DFT results

When gaseous Mo(CO)3(PH3)⁺ (doublet, cation of: tricarbonyl(phosphine)molybdenum) is calculated with ωB97X-D3(BJ), the shortest Mo-C distance (center to ligand) is 1.960 Å, the longest Mo-C distance (center to ligand) is 2.097 Å, the Mo-P distance is 2.521 Å, the smallest C-Mo-C angle is 81 degrees, the largest C-Mo-C angle is 96 degrees and the smallest C-Mo-P angle is 87 degrees. When gaseous Mo(iPrCp)2H2⁻ (doublet, anion of: dihydridobis(isopropylcyclopentadienyl)molybdenum) is calculated with ωB97X-D3(BJ) (remark: the ion is at best metastable), the shortest Mo-C distance (center to ligand) is 2.231 Å, the longest Mo-C distance (center to ligand) is 2.573 Å, the Mo-H distance (center to ligand) is 1.704 Å, the H-Mo-H angle is 73 degrees, the smallest H-Mo-iPrCp angle is 109 degrees and the largest H-Mo-iPrCp angle is 112 degrees. When gaseous Mo(CO)5(OH2)⁻ (doublet, in loosely held pieces, anion of: aquapentacarbonylmolybdenum) is calculated with ωB97X-D3(BJ), the shortest Mo-C distance is 1.939 Å. We ran ωB97X-D3(BJ) on gaseous Mo(iPrCp)2H2⁺ (doublet, cation of: dihydridobis(isopropylcyclopentadienyl)molybdenum) and found that its shortest Mo-C distance (center to ligand) is 2.290 Å, its longest Mo-C distance (center to ligand) is 2.317 Å, its shortest Mo-H distance (center to ligand) is 1.648 Å, its longest Mo-H distance (center to ligand) is 1.660 Å, its H-Mo-H angle is 64 degrees and its smallest H-Mo-iPrCp angle is 101 degrees.